Calculated properties

Within r2SCAN ΔSCF, cadmium-site mercury in sphalerite-type CdTe (charge 0, atom: Cd with 4 Te at 2.84 Å, 4.6 Å from the defect) (remark: such values missed their lab check, which had only other elements) is found to have a Cd 3d core-electron binding energy shift (ΔCEBE) relative to the pristine lattice of -0.01 eV, an initial-state component of the cadmium 3d XPS chemical shift, referenced to the defect-free host of 0.00 eV and a screening contribution to the Cd 3d binding-energy shift with respect to the pristine crystal of -0.01 eV.